Simulation summary

According to r2SCAN+U, Nb2VO6 [P42/mnm] has an average net Bader charge per Nb atom of 2.86 e, an average net Bader charge per V atom of 1.71 e and an average net Bader charge per O atom of -1.24 e.
According to r2SCAN, tetragonal MgRh$_2$W [P4/mmm] has an average net Bader charge per Mg atom of 1.57 e, an average net Bader charge per W atom of 0.85 e and an average net Bader charge per Rh atom of -1.21 e.
According to r2SCAN, monoclinic BiCo$_2$Sc$_8$ [C2/m] has an average net Bader charge per Sc atom of 1.09 e, an average net Bader charge per Co atom of -3.29 e and an average net Bader charge per Bi atom of -2.16 e.
According to r2SCAN, cubic InIrRhZr [F-43m] has an average net Bader charge per Zr atom of 1.76 e, an average net Bader charge per Rh atom of -0.85 e, an average net Bader charge per Ir atom of -1.48 e and an average net Bader charge per In atom of 0.57 e.
According to r2SCAN+rVV10, C10H8Cl2Cu2N2 [P21/c] has an average net Bader charge per N atom of -1.31 e, an average net Bader charge per H atom of 0.09 e, an average net Bader charge per Cu atom of 0.67 e, an average net Bader charge per C atom of 0.19 e and an average net Bader charge per Cl atom of -0.67 e.
According to r2SCAN+U, MoO2Te [P-1] has an average net Bader charge per Mo atom of 1.94 e, an average net Bader charge per O atom of -1.27 e and an average net Bader charge per Te atom of 0.60 e.
According to r2SCAN, Sr3Ga4Ge2 [C2/m] has an average net Bader charge per Sr atom of 1.37 e, an average net Bader charge per Ga atom of -0.50 e and an average net Bader charge per Ge atom of -1.05 e.
At the r2SCAN level, tetragonal CuNiPd$_2$ [P4/mmm] shows an average net Bader charge per Ni atom of 0.28 e, an average net Bader charge per Pd atom of -0.27 e and an average net Bader charge per Cu atom of 0.25 e.
According to r2SCAN, orthorhombic GeO [P2$_1$2$_1$2$_1$] has an average net Bader charge per Ge atom of 1.30 e and an average net Bader charge per O atom of -1.30 e.
At the r2SCAN level, tetragonal In$_8$IrYb$_2$ [P4/mmm] shows an average net Bader charge per Yb atom of 1.26 e, an average net Bader charge per Ir atom of -1.37 e and an average net Bader charge per In atom of -0.14 e.
At the r2SCAN+rVV10 level, triclinic C$_{12}$H$_{10}$N$_2$O$_5$ [P-1] shows an average net Bader charge per C atom of 0.31 e, an average net Bader charge per H atom of 0.21 e, an average net Bader charge per O atom of -0.96 e and an average net Bader charge per N atom of -0.53 e.
According to r2SCAN, orthorhombic ordered Sr$_{0.5}$Ca$_{0.5}$Ir [Amm2] has an average net Bader charge per Sr atom of 1.33 e, an average net Bader charge per Ca atom of 1.37 e and an average net Bader charge per Ir atom of -1.35 e.
According to r2SCAN, orthorhombic Ba$_2$Ga$_3$Pt [Pmm2] has an average net Bader charge per Ba atom of 1.25 e, an average net Bader charge per Pt atom of -1.34 e and an average net Bader charge per Ga atom of -0.39 e.
At the r2SCAN level, tetragonal AlCa$_2$Cu$_3$Si$_4$ [P-4m2] shows an average net Bader charge per Ca atom of 1.38 e, an average net Bader charge per Cu atom of -0.46 e, an average net Bader charge per Al atom of 1.86 e and an average net Bader charge per Si atom of -0.81 e.
At the r2SCAN+rVV10 level, monoclinic C$_{12}$H$_{11}$N$_3$O$_5$ [P2$_1$] shows an average net Bader charge per C atom of 0.35 e, an average net Bader charge per H atom of 0.27 e, an average net Bader charge per O atom of -0.95 e and an average net Bader charge per N atom of -0.80 e.
According to r2SCAN, monoclinic EuLiLuSe$_3$ [C2/m] has an average net Bader charge per Li atom of 0.89 e, an average net Bader charge per Eu atom of 1.48 e, an average net Bader charge per Lu atom of 1.91 e and an average net Bader charge per Se atom of -1.43 e.